crystal	space group	theory	formation energy from the elements [eV atom⁻¹]
tetragonal Hf2Mo	I4/mmm	PET-OMAD-S (machine-learned potential)	0.0